Simulation summary

MS-B86bl gives CrFe₃ (space group Pm3̄n, no. 223) (remark: doubtful) a magnetic moment of 1.37 μB/atom.
DFT (PBEsol) gives ZrMn6GaSn5 (space group P-6m2) a magnetic moment of 0.97 μB/atom.